## Sn(PF6)F [P1], Cu interstitial defect (Cu_i)
r²SCAN+rVV10 with HSE06 band edges results
remark: further charges may be stable
emission bandwidth at room temperature for hole capture by a center of charge -1: 0.69 eV

## Ir3Si(101) slab [I4/mcm], terminated by Ir over IrSi
r2SCAN results
outward displacement of the outermost Ir atoms relative to the slab centre: -0.14 Å

## defect zincblende Si3P4, substitutional Ge impurity at the P site (GeP), growth conditions giving the lowest defect formation energy
r²SCAN with HSE06 band edges results
defect formation energy at the valence band maximum (q = +3): 1.51 eV
defect formation energy at the valence band maximum (q = +2): 0.89 eV
defect formation energy at the valence band maximum (q = +1): 0.52 eV
defect formation energy at the valence band maximum (q = 0): 1.04 eV
defect formation energy at the valence band maximum (q = -1): 2.11 eV

## Ce2Ni5B4(001) slab [C2/m], terminated by a half-occupied layer of Ni over Ce
r2SCAN results
local moment on the cerium atoms nearest the surface: 0.93 μ_B

## GeSb2Te4 [R3m], Ge monovacancy (VGe), growth conditions giving the lowest defect formation energy
r²SCAN+rVV10 with HSE06 band edges results
remark: further charges may be stable
defect formation energy at the valence band maximum (q = 0): 0.47 eV
defect formation energy at the valence band maximum (q = -1): 0.47 eV
defect formation energy at the valence band maximum (q = -2): 0.47 eV

## Li2TaO3(001) slab [Immm], terminated by Li over O
r2SCAN results
outward displacement of the outermost Li atoms relative to the slab centre: -0.24 Å

## beta-Si3N4, P–C defect pair (PSi–CN)
r2SCAN results
remark: some electrons of C_N–P_Si(-4) may be the host's own; C_N–P_Si(-4) may not be converged; some electrons of P_Si(-3) may be the host's own
pairing energy (isolated defects minus complex) for C_N (q = -1) + P_Si (q = -3) -> (C_N–P_Si) (q = -4): -1.21 eV

## ordered ZnTe0.25Se0.75 [P-43m], Se monovacancy (VSe)
r²SCAN+rVV10 with HSE06 band edges results
zero-phonon line (ZPL) for hole capture at q = +1: 1.49 eV
d_FC (hole capture, initial charge state +1): 1.35 eV
avg. phonon energy (h⁺ capture at q = +1): 12 meV
lower bound on the HR factor for hole capture at charge +1: 113.3
ΔE_b (classical, nonradiative hole capture, q = +1): 0.00 eV